First-principles data

Q: What does r2SCAN+rVV10 give for SrCaBi in P4/nmm, No. 129?
A: The states at the Fermi level is 0.12 per eV per atom.

Q: What does r2SCAN+U+rVV10 give for MnBr2 in P-3m1, No. 164?
A: The mean electron mass is 1.60 m_e.

Task: estimate the r2SCAN result for RbSr(BH4)3 in Pna2_1, No. 33.
Answer: volume 11.2 Å³/atom

Task: estimate the r2SCAN result for brannerite-type ZnV2O6 in C2/m, No. 12.
Answer: mean electron mass 3.80 m_e

Q: What does r2SCAN+rVV10 give for C12H12CuN2O6S in C2/c?
A: The elastic constant (C11) is 53.5 GPa, the elastic constant (C12) is 7.6 GPa, the elastic constant (C13) is 6.9 GPa, the elastic constant (C22) is 78.7 GPa, the elastic constant (C23) is 10.9 GPa and the elastic constant (C33) is 33.3 GPa.

Q: What does r2SCAN shifted to the HSE06 gap give for PbTeF6 in P21/c?
A: The onset of direct absorption at 1 per μm is 6.17 eV, the calculated onset above band gap is 0.12 eV, the onset of direct absorption at 10 per μm is 6.46 eV, the direct absorption at 589 nm is 0.00 per μm and the efficiency of an ideal solar cell 0.5 μm thick by direct absorption is 0.0 %.

Task: estimate the r2SCAN result for the Mössbauer hyperfine parameters of 119Sn in Pd3AuSn in Cmcm, No. 63.
Answer: isomer shift against CaSnO3 or SnO2 (Sn) 1.72 mm/s, quadrupole splitting (Sn) 0.83 mm/s, field gradient Vzz (Sn) -9.45 ×10²¹ V/m² and field gradient's asymmetry (Sn) 0.62

Q: What does r2SCAN give for NbCuGa in I4/mmm, No. 139?
A: The reflectance (450 nm) is 49 %, the reflectance (550 nm) is 49 %, the reflectance (633 nm) is 51 % and the reflectance (650 nm) is 51 %.

Task: estimate the r2SCAN result for Zr4CuGa3 in Pmm2, No. 25.
Answer: mean Bader charge (Zr) 1.37 e, mean Bader charge (Cu) -1.42 e and mean Bader charge (Ga) -1.35 e

Q: What does r2SCAN+rVV10 give for TiSiTe6 in C2/m, No. 12?
A: The band centre from the valence band top (filled shells, Te 5p) is -3.01 eV.

Task: estimate the r2SCAN result for LaGdAu2Ge2 in P3m1, No. 156.
Answer: volume 22.7 Å³/atom

Q: What does r2SCAN give for Ce2Ir3Cu in R-3m, No. 166?
A: The field gradient Vzz (Cu) is -3.63 ×10²¹ V/m², the field gradient's asymmetry (Cu) is 0.00, the quadrupole coupling size (Cu) is 19.3 MHz and the highest NQR line (Cu) is 9.64 MHz.

Q: What does r2SCAN give for Sr2Rh12Si7 in P-6, No. 174?
A: The plasma frequency is 2.06 eV, the rms Fermi velocity is 2.28 ×10⁵ m/s, the resistivity times mean free path is 28.8 ×10⁻¹⁶ Ω m², the lowest plasma frequency is 1.75 eV, the highest plasma frequency is 2.56 eV and the resistivity times mean free path along best axis is 17.6 ×10⁻¹⁶ Ω m².

Q: What does r2SCAN give for MnNiRhGa in F-43m, No. 216?
A: The net moment is 1.24 μB/atom.

Q: What does r2SCAN give for CrCo3As4 in Pm?
A: The nearest neighbours (Co–As) is 2.34 Å and the nearest neighbours (Cr–As) is 2.43 Å.

Task: estimate the r2SCAN+rVV10 result for CuZn2F8 in P-1, No. 2.
Answer: electrons per atom (filled shells, Cu 3d) 8.6, band centre from the valence band top (filled shells, Cu 3d) -4.39 eV, electrons per atom (filled shells, Zn 3d) 9.9, band centre from the valence band top (filled shells, Zn 3d) -2.95 eV, electrons per atom (filled shells, F 2p) 5.6 and band centre from the valence band top (filled shells, F 2p) -2.49 eV